CaSn2Bi2 (R-3m) / DFT (r2SCAN) / volume per atom: 33 Å3/atom
ordered Mg2.5Zn1.5Ta2O9 (P3, No. 143) / DFT (r2SCAN) / volume per atom: 11 Å3/atom